Calculated properties

formula; space group; case; theory; result
CuZnF4; Cmmm, no. 65; -; GGA-PBE; magnetization M 0.17 μ_B/atom
LuGd2Ru4Ge4; Immm, no. 71; -; PBE+U; "a-axis lattice constant 4.223 angstrom; lattice parameter b 6.919 angstrom; c lattice constant 13.75 angstrom"
Hf4TiCN4; R3m; -1.5% biaxial strain in the (10-10) plane; GGA-PBE; "c lattice constant 38.34 angstrom; crystal density 12.28 g cm⁻³; average nearest-neighbor distance 2.216 angstrom; minimum first-shell coordination distance d_min of Hf 2.199 angstrom; longest Hf–neighbour distance in the first coordination sphere 2.319 angstrom; out-of-plane strain ε⊥ for the (10-10) orientation 1.076 %"
Tm3Fe2Zn2; Pnma, no. 62; -; GGA-PBE; "a-axis lattice constant 16.27 angstrom; lattice parameter b 3.854 angstrom; c lattice constant 8.754 angstrom"